Simulation summary

## In-Ga-Zn oxide (amorphous, 1:1:4 metal atomic ratio), O atom (bonded to 2 Ga and 1 Zn; 3.65 Å from the defect) at interstitial H (charge -1; as H on metal; nearest metals Ga at 1.5 Å, In at 2.3 Å, Zn at 2.5 Å, Zn at 2.5 Å and Zn at 3.1 Å)
r2SCAN results
remark: not checked against measurements; a learned potential made the glass; usually not the lowest form at this charge; includes a lasting rearrangement of the glass; without the cell's charged background, about 0.2 eV higher per unit of positive charge; with the core hole its sign may differ
initial-state O 1s binding-energy shift (relative to its element's mean in the defect-free film): 0.34 eV
initial-state O 1s binding-energy shift (relative to the same atom without the defect): -0.08 eV